DFT results

Crystal, Space group, Case, Theory, Remark, Result, experiment
hexagonal vanadium diboride, -, "+1.6% uniaxial strain along [1-100], other dimensions held", WC, -, mean density of states in a window of roughly ±0.2 eV centred on E_F 0.416 states/eV per atom; ⟨v_F⟩ 4.790 10⁵ m/s, -
monoclinic Pt3Cd3Sn2, No. 6, +1% uniaxial strain along [001], PBE, -, mean density of states in a window of roughly ±0.2 eV centred on E_F 0.361 states/eV per atom; E_strain 0.272 meV/atom; longitudinal stress in uniaxial tension (+) or compression (−) 0.288 GPa, -
bcc Fe, Im-3m, -, r2SCAN, -, mean density of states in a window of roughly ±0.2 eV centred on E_F 0.737 states/eV per atom; ⟨v_F⟩ 4.467 10⁵ m/s; spin polarization P close to the Fermi level -66.53 %; maximum local spin moment 2.778 μ_B, "ordered moment 2.2 μB (for Fe, polarized neutron diffraction)"
monoclinic ordered NiSi0.25Ge0.75, No. 6, +1.2% shear strain between [001] and [100], LDA, -, mean density of states in a window of roughly ±0.2 eV centred on E_F 0.283 states/eV per atom; E_strain 0.755 meV/atom; shear stress 1.588 GPa, -
rhombohedral HfWC2, No. 166, +2% uniaxial strain along [1-100], LDA, -, mean density of states in a window of roughly ±0.2 eV centred on E_F 0.293 states/eV per atom; ⟨v_F⟩ 5.860 10⁵ m/s, -
CuCoAl, Pmmm, -, PBE, -, mean density of states in a window of roughly ±0.2 eV centred on E_F 0.588 states/eV per atom; ⟨v_F⟩ 4.680 10⁵ m/s; Hill-averaged shear modulus G_H 60.19 GPa; Hill Young's modulus E_H 155.3 GPa; polycrystalline Poisson's ratio ν (Hill average) 0.290; longitudinal sound velocity v_l (polycrystalline) 5.934 km s⁻¹, -
orthorhombic Nb2CN, No. 44, +1.5% biaxial strain in the (001) plane, LDA, -, mean density of states in a window of roughly ±0.2 eV centred on E_F 0.540 states/eV per atom; ⟨v_F⟩ 3.292 10⁵ m/s, -
hexagonal RbLi4La, No. 191, -3% uniaxial strain along [0001], PBEsol, -, mean density of states in a window of roughly ±0.2 eV centred on E_F 0.885 states/eV per atom; E_strain 1.534 meV/atom; longitudinal stress in uniaxial tension (+) or compression (−) -0.379 GPa, -
Fe3SO6, R3, -, rSCAN, -, mean density of states in a window of roughly ±0.2 eV centred on E_F 0.518 states/eV per atom; spin polarization P close to the Fermi level -89.69 %; maximum local spin moment 3.820 μ_B, -
Ca3Zr3In2C2, P-4m2, -, r2SCAN, -, mean density of states in a window of roughly ±0.2 eV centred on E_F 0.283 states/eV per atom, -
WMoGeSi3, Amm2, -, PBE, doubtful, mean density of states in a window of roughly ±0.2 eV centred on E_F 0.113 states/eV per atom, -
tetragonal VZr2N3, No. 139, -, PBEsol, -, mean density of states in a window of roughly ±0.2 eV centred on E_F 0.554 states/eV per atom; spin polarization P close to the Fermi level 33.74 %; maximum local spin moment 1.049 μ_B, -
trigonal RhPt2Ni, No. 156, -, LDA (VWN), -, mean density of states in a window of roughly ±0.2 eV centred on E_F 1.840 states/eV per atom; ⟨v_F⟩ 2.681 10⁵ m/s; spin polarization P close to the Fermi level -24.20 %; maximum local spin moment 0.827 μ_B, -
rock-salt titanium nitride, No. 225, +1.5% biaxial strain in the (001) plane, LDA, -, mean density of states in a window of roughly ±0.2 eV centred on E_F 0.407 states/eV per atom; ⟨v_F⟩ 7.241 10⁵ m/s; E_strain 9.440 meV/atom; average of the two in-plane principal stresses (tension taken as positive) 10.63 GPa, -
VNb2CN2, P3m1, -, PBEsol, -, "mean density of states in a window of roughly ±0.2 eV centred on E_F 0.485 states/eV per atom; polarization-averaged intraband plasma energy 3.511 eV; basal-plane Drude plasma energy ħω_p 4.044 eV; Drude ħω_p (c-axis component) 2.066 eV; ⟨ρλ⟩ (orientational average) 13.52 10⁻¹⁶ Ω m²; bulk resistivity × MFP, basal plane 10.53 10⁻¹⁶ Ω m²", -
tetragonal WCu, No. 123, -3% biaxial strain in the (001) plane, PBEsol, -, mean density of states in a window of roughly ±0.2 eV centred on E_F 0.618 states/eV per atom; ⟨v_F⟩ 5.928 10⁵ m/s; average of the two in-plane principal stresses (tension taken as positive) -10.79 GPa, -
hexagonal TaWCo6, No. 187, -, PBE, -, mean density of states in a window of roughly ±0.2 eV centred on E_F 0.951 states/eV per atom, -
orthorhombic ZrTa3Si4, No. 25, -, RPBE, -, mean density of states in a window of roughly ±0.2 eV centred on E_F 0.435 states/eV per atom, -
orthorhombic ordered Si2.5Ge0.5C2, No. 44, -1.5% biaxial strain in the (001) plane, LDA, -, mean density of states in a window of roughly ±0.2 eV centred on E_F 0.089 states/eV per atom, -
AuMg4As3, P-6m2, -, revPBE, -, mean density of states in a window of roughly ±0.2 eV centred on E_F 0.288 states/eV per atom, -
trigonal CuCd2ZnO4, No. 156, -, PW91, -, mean density of states in a window of roughly ±0.2 eV centred on E_F 0.473 states/eV per atom, -
trigonal AuBiSeTe, No. 156, at 2 GPa, BLYP, -, mean density of states in a window of roughly ±0.2 eV centred on E_F 0.217 states/eV per atom; ⟨v_F⟩ 3.173 10⁵ m/s, -
trigonal AgAuCuSn, No. 156, -, r²SCAN+D3(BJ), -, mean density of states in a window of roughly ±0.2 eV centred on E_F 0.327 states/eV per atom, -
Pd2CoNiGe2, P-6m2, -, optB86b-vdW, -, mean density of states in a window of roughly ±0.2 eV centred on E_F 0.587 states/eV per atom, -